First-principles data

InSbNAs in R3m by hybrid DFT (HSE06) → density of states within about 0.2 eV of the Fermi level 0.303 states/eV per atom